{"formula": "Ni₃Mo₃Ge₂P", "sg": "P6̄2m, No. 189", "xc": "r2SCAN", "volumetric mass density [g/cm3]": 9.12, "formation energy with respect to competing phases [meV atom⁻¹]": 21, "cohesive energy [eV atom⁻¹]": 4.98, "DOS at the Fermi level [per eV per atom]": 0.62}